Simulation summary

According to transition-state theory on HSE06-D3(BJ)//r2SCAN+rVV10, the reaction [C6H6N]* + HfCl4 → Cl* + [C6H6N]HfCl3 at a full inhibitor layer of aniline (bound by aniline + OH* → C6H6N* + H2O; 4.6 per nm²), less one molecule per cell, on hydroxylated m-HfO2(-111) (2.3 terminal OH/nm², 2.3 bridging OH/nm²) (1.31 nm² slab cell, gas phase at 10 Pa) (remark: not checked against measurements; from a constrained structure, not a true saddle; the top may be a constrained point on the way into the layer; with estimated vibrations) has a Arrhenius activation energy of the reaction from the adsorbed state (250 °C) of 0.39 eV, a log10 of the rate constant of the reaction from the adsorbed state in s⁻¹ (250 °C) of 9.3, a log10 of the reverse rate constant in s⁻¹ (250 °C) of 7.0 and a log10 of the reaction probability per collision (250 °C) of -2.7.
At the transition-state theory on ωB97M-V//r2SCAN+rVV10 level, the reaction Mo(CO)3(cht·H)* + H2 → MoH(CO)3* + cht·H2 on methylated amorphous SiO2 (a model of SiOCH), with 2.8 Si-CH3 and 1.4 OH per nm², carrying the product of O-H* + Mo(cht)(CO)3 → O-Mo(CO)3(cht·H)* (1.45 nm² slab cell, gas phase at 10 Pa) (remark: not checked against measurements; a higher saddle may lie on the way; one patch of a glass that a learned potential made; the precursor's own reaction is doubtful; the slab may have a lower form; with estimated vibrations) shows a Arrhenius activation energy of the reaction from the adsorbed state (250 °C) of 1.17 eV, a log10 of the rate constant of the reaction from the adsorbed state in s⁻¹ (250 °C) of -1.3, a log10 of the reverse rate constant in s⁻¹ (250 °C) of 3.2 and a log10 of the reaction probability per collision (250 °C) of -14.2.
According to transition-state theory on rev-vdW-DF2//r2SCAN+rVV10, the reaction [C7H6O]* + Ru(tmm)(CO)3 → [C7H6O]Ru(tmm)(CO)2* + CO (Ru(tmm)(CO)3 = tricarbonyl(trimethylenemethane)ruthenium) at a full inhibitor layer of benzaldehyde (bound by benzaldehyde → benzaldehyde*; 2.2 per nm²), less one molecule per cell, on bare TiN(100) slab (1.78 nm² slab cell, gas phase at 10 Pa) (remark: not checked against measurements; from a constrained structure, not a true saddle; with estimated vibrations) has a Arrhenius activation energy of the reaction from the adsorbed state (250 °C) of 1.52 eV, a log10 of the rate constant of the reaction from the adsorbed state in s⁻¹ (250 °C) of -1.6 and a log10 of the reaction probability per collision (250 °C) of -13.6.